Within DFT-HSE06, the Sn–N complex (SnSi–NSi) in Si (charge 0, spin 1/2, about C3v symmetry, nucleus: Si with 4 Si at 2.35 to 2.37 Å, 7.63 Å from the atom with the most spin, mean of 3 alike) (remark: rough, as it's sensitive to the k-mesh; the isotropic part lacks core polarization) is found to have an isotropic part of the ²⁹Si hyperfine tensor of -8.96 MHz and an axial component b of the ²⁹Si hyperfine tensor (A∥ = a + 2b) of -0.42 MHz.